Computed values

With r2SCAN meta-GGA, we obtain for a Co₄Ga₁₃(110) slab [C2/m] (no spin) a specific surface energy of 0.70 J m⁻².
Calculations on a Gd₁₂Al₂₀O₄₇S(111̄) slab [P1] with r2SCAN meta-GGA yield a specific surface energy of 1.53 J m⁻².